When a Si dangling bond (backed by two C and one N) with an added F near the nitrided SiO2/4H-SiC(11-20) interface (0.7 Å into the 4H-SiC from interface 1) is calculated with HSE06 hybrid DFT (remark: one site in one model; shallow levels aren't counted; a lower structure may be missing), the stable charge across the gap of 4H-SiC is 0.00 e.